Computed values

WMn2B2 (P4/m) / r2SCAN / magnetic moment: 0.83 μB/atom
hexagonal Ni₁₀LaSr (P6/mmm) / r2SCAN / theoretical band gap: 0.00 eV
tetragonal EuP₂N₄ (I4̄) / PBE / formation energy: -0.74 eV/atom
monoclinic Nb₂O₅ (niobium pentoxide) (C2/m) / r2SCAN / density: 4.72 g/cm³ / energy above competing phases: 31 meV/atom / cohesive energy: 6.72 eV/atom [lab value: Nb2O5 (phase not stated): density 4.47 g/cm³, cohesive energy 6.85 eV per atom (atomization enthalpy at 298 K, from measured heats, thermochemical cycle)]
orthorhombic Mn₃SiC (Cmcm) / r2SCAN / formation energy: -0.23 eV/atom
monoclinic Mn₄NaO₈ (C2/m) / r2SCAN / volume: 10.2 Å³/atom
cubic TaSbO₃ (F4̄3m) / r2SCAN+D4 / volume: 14.9 Å³/atom
GeSbI2 (P-3m1) / HSE06 / theoretical band gap: 0.61 eV